Calculations on AlBiO₃ (space group R3m, No. 160) with r2SCAN yield an O 2p electron count per atom (filled states) of 5.1 and an oxygen 2p band centre (filled states only, valence band top at zero) of -2.58 eV. With r2SCAN+rVV10, we obtain for CuRb₂Cl₇ (space group I4/mmm, No. 139) an average partial charge on rubidium by Bader partitioning of 0.90 e, an average partial charge on copper by Bader partitioning of 1.00 e and an average partial charge on chlorine by Bader partitioning of -0.40 e. With r2SCAN, we obtain for AuLaCaGe (space group F-43m, No. 216) a bare Drude plasma energy of 1.55 eV, a position of the lowest plasmon resonance of 8.42 eV, a solar absorptivity of the opaque material of 42 %, a light transmittance τv of a 10 nm layer of 21 % and a mean imaginary part of the interband dielectric function from 800 to 2500 nm of 43. With r2SCAN, we obtain for Ga₃Pt₄TiCa₂ (space group P-4m2, No. 115) an atomic volume of 18.7 Å³ per atom. Calculations on HgSiAsH (space group P3m1, No. 156) with r2SCAN+rVV10 yield an effective mass of electrons of 0.25 mₑ. Calculations on Au₃Ag₂S₃ (space group C2, No. 5) with r2SCAN+rVV10 yield an Ag 4d electron count per atom (filled states) of 9.8, a barycentre of the filled part of the Ag 4d band referenced to the Fermi energy of -3.83 eV, an Au 5d electron count per atom (filled states) of 9.5, a barycentre of the filled part of the Au 5d band referenced to the Fermi energy of -3.72 eV, a S 3p electron count per atom (filled states) of 4.7 and a barycentre of the filled part of the S 3p band referenced to the Fermi energy of -3.64 eV. With HSE06, we obtain for Ge₃As₂Te₆ (space group R-3m, No. 166) a calculated smallest direct gap of 0.51 eV, a calculated Eg^SOC of 0.26 eV and a calculated direct gap Eg,dir with spin-orbit coupling included of 0.26 eV. With r2SCAN, we obtain for CaRh2IrGa4 (space group R-3m) a bare Drude plasma energy of 3.90 eV, a minimum principal-axis bare plasma energy ħω_p,min of 1.33 eV, a position of the lowest plasmon resonance of 17.15 eV, a solar absorptivity of the opaque material of 46 %, a light transmittance τv of a 10 nm layer of 26 % and a spectral width of the indefinite-permittivity range of 0.00 eV. Calculations on Ag5(AsO4)F2 (space group Amm2) with r2SCAN yield an atomic volume of 14.5 Å³ per atom. With r2SCAN, we obtain for RuMnCrGe (space group F-43m, No. 216) a magnetization of 0.22 T and a spin polarization at EF of 91 %. With r2SCAN+rVV10, we obtain for V₂CoS₆ (space group C2/m, No. 12) a mean atoms-in-molecules (AIM) basin volume for Co of 11.4 Å³, a mean atoms-in-molecules (AIM) basin volume for V of 8.4 Å³ and a mean atoms-in-molecules (AIM) basin volume for S of 21.0 Å³. Calculations on BiSnY₂ (space group Cmcm, No. 63) with r2SCAN+rVV10 yield an atomic volume of 29.2 Å³ per atom. With r2SCAN, we obtain for Cd₃O₂ (space group Cc, No. 9) a mean atoms-in-molecules (AIM) basin volume for Cd of 18.4 Å³ and a mean atoms-in-molecules (AIM) basin volume for O of 13.9 Å³. Calculations on C14H28N12O10 (space group P-1) with r2SCAN+rVV10 yield a C 2p electron count per atom (filled states) of 2.2, a carbon 2p band centre (filled states only, valence band top at zero) of -5.43 eV, a H 1s electron count per atom (filled states) of 0.5, a hydrogen 1s band centre (filled states only, valence band top at zero) of -6.43 eV, an O 2p electron count per atom (filled states) of 4.8 and an oxygen 2p band centre (filled states only, valence band top at zero) of -3.21 eV. Calculations on YAsS₃ (space group Ama2, No. 40) with r2SCAN+rVV10 yield a convex hull distance ΔE_hull of 82 meV per atom, a cohesion energy of 4.54 eV/atom and a calculated density of 3.21 g/cm^3. With r2SCAN+U+rVV10, we obtain for InMnBr₂F (space group P4/mmm, No. 123) a shortest Mn–F bond length of 2.00 Å, a shortest Mn–Br bond length of 2.73 Å and a shortest In–Br bond length of 3.39 Å. With r2SCAN, we obtain for GaRh₅B₂ (space group Immm, No. 71) a rigidity modulus of 81.2 GPa, a Young's modulus (Y) of 219 GPa, a Poisson's ratio σ of 0.35, a calculated density of 10.3 g/cm^3, a bulk modulus B of 234 GPa and an AU of 1.2. Calculations on PtPdNb (space group Imm2, No. 44) with r2SCAN yield an ε2 at 0.5 eV excluding the intraband (Drude) term of 33, an ε2 at 0.75 eV excluding the intraband (Drude) term of 26, an ε2 at 1 eV excluding the intraband (Drude) term of 24, an ε2 at 1.25 eV excluding the intraband (Drude) term of 25, an ε2 at 1.5 eV excluding the intraband (Drude) term of 22 and an ε2 at 2 eV excluding the intraband (Drude) term of 22. With r2SCAN, we obtain for AgPd₂Y₃ (space group P4/mmm, No. 123) a rigidity modulus of 31.5 GPa, a Young's modulus (Y) of 84.4 GPa, a Poisson's ratio σ of 0.34, a calculated density of 7.32 g/cm^3, a bulk modulus B of 87.1 GPa and an AU of 0.02. Calculations on CoSc₃Sb₂ (space group Pnma, No. 62) with r2SCAN yield a mean atoms-in-molecules (AIM) basin volume for Sc of 12.7 Å³, a mean atoms-in-molecules (AIM) basin volume for Co of 20.2 Å³ and a mean atoms-in-molecules (AIM) basin volume for Sb of 34.7 Å³. Calculations on BaRuGa3 (space group Cm) with r2SCAN yield a density of states at the Fermi level of 0.13 per eV per atom. Calculations on BiEuRa₂O₆ (space group C2/m, No. 12) with r2SCAN yield a m* of holes at 20° from the normal to (100) of 1.4 mₑ, a m*h,b of 2.7 mₑ and a m*h (15° off [10−1]) of 3.2 mₑ. Calculations on Zr5TiGa3 (space group P63/mcm) with r2SCAN yield a main component Vzz of the EFG tensor at Ti of -1.14 ×10²¹ V/m², a ηQ(Ti) of 0.02, a Ti quadrupolar coupling constant CQ (absolute value) of 6.80 MHz, a highest ν_NQR(Ti) of 1.46 MHz, a main component Vzz of the EFG tensor at Ga of -3.16 ×10²¹ V/m² and a ηQ(Ga) of 0.01. Calculations on BiK₃Se₃ (space group P2₁3, No. 198) with r2SCAN shifted to the HSE06 gap with spin–orbit coupling yield a n∞ of 2.26, an electronic dielectric constant of 5.12, a refractive index at 589 nm of 2.56, a threshold energy for direct absorption of 1 per micrometer of 2.51 eV, a calculated absorption threshold measured from the band-gap energy of 0.03 eV and a threshold energy for direct absorption of 10 per micrometer of 2.58 eV. With r2SCAN, we obtain for BeLi₄F₆ (space group Cc, No. 9) an average partial charge on lithium by Bader partitioning of 0.91 e, an average partial charge on beryllium by Bader partitioning of 1.77 e and an average partial charge on fluorine by Bader partitioning of -0.90 e. Calculations on MoK₂I₄O₁₄ (space group C2/c, No. 15) with r2SCAN yield a mean atoms-in-molecules (AIM) basin volume for K of 19.4 Å³, a mean atoms-in-molecules (AIM) basin volume for Mo of 9.3 Å³, a mean atoms-in-molecules (AIM) basin volume for I of 16.5 Å³ and a mean atoms-in-molecules (AIM) basin volume for O of 16.0 Å³. With r2SCAN shifted to the HSE06 gap, we obtain for BeZnSe₂ (space group Cm, No. 8) a threshold energy for direct absorption of 1 per micrometer of 3.63 eV, a calculated absorption threshold measured from the band-gap energy of 0.14 eV, a threshold energy for direct absorption of 10 per micrometer of 4.32 eV, a linear absorption coefficient (direct transitions, 589 nm) of 0.00 per μm and a theoretical maximum power conversion efficiency of a 0.5 μm thick solar cell from direct absorption of 0.9 %. With r2SCAN, we obtain for the 121Sb Mössbauer spectrum of Pt₄Sr₂Ge₃Sb (space group P-4m2, No. 115) an isomeric shift of Sb referred to InSb of 0.86 mm/s, an electric quadrupole interaction parameter eQV_zz for antimony of 6.84 mm/s, a main component Vzz of the EFG tensor at Sb of -15.6 ×10²¹ V/m² and a ηQ(Sb) of 0.00. Calculations on Rh₂PdRb₂S₄ (space group Fmmm, No. 69) with r2SCAN yield a density of states effective mass for electrons of 4.8 mₑ, a Nc at 300 K of 2.6e+20 cm⁻³, an energy distance to the next-lowest conduction band with the same spin orientation of 0.02 eV, a hole eff. mass of 2.3 mₑ, a m*_DOS,h of 5.1 mₑ and a Nv at 300 K of 2.9e+20 cm⁻³. With r2SCAN+rVV10, we obtain for GaPbRbSe₃ (space group Cmcm, No. 63) a gallium 4s band centre (filled states only, valence band top at zero) of -7.29 eV, a Ga 4p electron count per atom (filled states) of 1.7, a Se 4p electron count per atom (filled states) of 4.7 and a selenium 4p band centre (filled states only, valence band top at zero) of -2.38 eV. With r2SCAN, we obtain for Sn₄Ag₃MgCa₂ (space group P-4m2, No. 115) an Ag 4d electron count per atom (filled states) of 9.8, a barycentre of the filled part of the Ag 4d band referenced to the Fermi energy of -5.17 eV, a Sn 5s electron count per atom (filled states) of 1.6, a barycentre of the filled part of the Sn 5s band referenced to the Fermi energy of -7.32 eV, a Sn 5p electron count per atom (filled states) of 3.5 and a barycentre of the filled part of the Sn 5p band referenced to the Fermi energy of -2.43 eV. Calculations on NiScC₂ (space group P4/nmm, No. 129) with r2SCAN yield a 450 nm reflectance of 44 %, a 550 nm reflectance of 45 %, a 633 nm reflectance of 49 % and a 650 nm reflectance of 49 %.